{"compound": "MoRh3Zn2", "space_group": "P4/mmm", "method": "PET-OMat-S (machine-learned potential)", "ΔH_f [eV atom⁻¹]": -0.32}
{"compound": "CsPo", "space_group": "No. 194", "method": "PET-MAD-S 1.6 (machine-learned potential)", "remark": "without LO-TO splitting", "top zone-centre optical mode [cm-1]": 66}